crystal, space group, functional, net magnetic moment μ [μ_B/atom]
HfCr2, Fd-3m, r2SCAN, 0.00